## TiWC (titanium tungsten carbide) in P3m1, at 10 GPa
PBEsol results
minimum optical phonon frequency ω_min at the Γ point (imaginary modes negative): 195.2 1/cm

## GaAlNP in Pmm2
PET-MAD-S 1.6 (machine-learned potential) results
minimum optical phonon frequency ω_min at the Γ point (imaginary modes negative): 162.2 1/cm